Within RPBE, carbon diffusion along the Σ5 (210)[001] symmetric tilt grain boundary in fcc iridium (remark: the same calculation in r2SCAN missed its lab check) is found to have a segregation energy from its most stable site in bulk Ir (negative if bound) of -1.52 eV.